Calculated properties

Calculations on an O atom (neighbours Zn at 1.92 Å (which has 5 O), Zn at 2.00 Å (4 O), In at 2.09 Å (6 O), In at 2.51 Å (6 O); 2.52 Å from the defect) at interstitial H (charge 0; as H on metal; nearest metals Zn at 1.7 Å, In at 2.1 Å, In at 2.7 Å, In at 3.1 Å and Ga at 3.3 Å) in InGaZnO4 in the amorphous phase with HSE06 on r²SCAN geometries (remark: a learned potential made the glass; the structure isn't a minimum in HSE06; this form is never the stable one in HSE06) yield a s-projected atomic spin population (PAW sphere) of 0.005 electrons and an α minus β p-electron population in the atom's PAW sphere of 0.094 electrons.